{"formula": "Pt3Ge", "sg": "C2/m", "case": "(010)-oriented surface, slab thickness = 3.9 Å", "xc": "PBE", "N(E) within ~0.2 eV of EF [states/eV per atom]": 0.799}
{"formula": "hcp cobalt", "sg": "P6_3/mmc", "case": "(0001)-oriented surface, slab thickness = 5.9 Å", "xc": "PBEsol", "N(E) within ~0.2 eV of EF [states/eV per atom]": 1.171, "spin polarisation in the vicinity of the Fermi level [%]": -74.32, "maximum site-projected spin moment [μB]": 1.737}
{"formula": "CsCl-type YAu", "xc": "LDA", "N(E) within ~0.2 eV of EF [states/eV per atom]": 0.611, "average electron speed at the Fermi level [10⁵ m/s]": 6.017}
{"formula": "Au6Cu", "sg": "R-3m", "case": "(11-20)-oriented surface, slab thickness = 7.3 Å", "xc": "PBEsol", "remark": "doubtful", "N(E) within ~0.2 eV of EF [states/eV per atom]": 0.319}
{"formula": "CuSe (copper(II) selenide)", "sg": "Pmmn", "case": "ultrathin sheet, 1 monolayer", "xc": "PBE+D3(BJ)", "N(E) within ~0.2 eV of EF [states/eV per atom]": 0.391}
{"formula": "Ti2CN", "sg": "Pmmn", "case": "(010) surface, 6.4 Å film", "xc": "PBE", "N(E) within ~0.2 eV of EF [states/eV per atom]": 0.301}
{"formula": "Fe2Mn", "sg": "I4/mmm", "case": "(001)-oriented surface, slab thickness = 5.3 Å", "xc": "r2SCAN", "N(E) within ~0.2 eV of EF [states/eV per atom]": 0.695, "spin polarisation in the vicinity of the Fermi level [%]": -40.86, "maximum site-projected spin moment [μB]": 3.010}
{"formula": "Au2Al", "case": "(110) thin film, ~9 Å thick", "xc": "PBE", "remark": "doubtful", "N(E) within ~0.2 eV of EF [states/eV per atom]": 0.255}
{"formula": "TiWSi4", "sg": "Amm2", "case": "(010)-oriented surface, slab thickness = 5.0 Å", "xc": "RPBE", "N(E) within ~0.2 eV of EF [states/eV per atom]": 0.548}
{"formula": "CuBiOTe", "sg": "P4/nmm", "case": "(100)-oriented surface, slab thickness = 6.0 Å", "xc": "PBE+D3", "remark": "doubtful", "N(E) within ~0.2 eV of EF [states/eV per atom]": 0.165}
{"formula": "Ru", "sg": "Fm-3m", "case": "(001) surface, 20.7 Å film", "xc": "PBE", "remark": "doubtful", "N(E) within ~0.2 eV of EF [states/eV per atom]": 1.252}
{"formula": "Al (aluminum)", "xc": "rSCAN", "N(E) within ~0.2 eV of EF [states/eV per atom]": 0.359, "average electron speed at the Fermi level [10⁵ m/s]": 15.44}
{"formula": "TaNbGa6", "sg": "C2/m", "case": "(010) surface, 9.6 Å film", "xc": "PBE", "N(E) within ~0.2 eV of EF [states/eV per atom]": 0.468}
{"formula": "orthorhombic PdSe2", "sg": "Pbca", "case": "(100) surface, 12.6 Å film", "xc": "r2SCAN", "N(E) within ~0.2 eV of EF [states/eV per atom]": 0.434}
{"formula": "PbGe", "sg": "F-43m", "case": "(110)-oriented surface, slab thickness = 9.1 Å", "xc": "AM05", "remark": "doubtful", "N(E) within ~0.2 eV of EF [states/eV per atom]": 0.174}
{"formula": "LuNi2B2C", "sg": "I4/mmm", "case": "(100) surface, 8.7 Å film", "xc": "r2SCAN", "N(E) within ~0.2 eV of EF [states/eV per atom]": 0.553}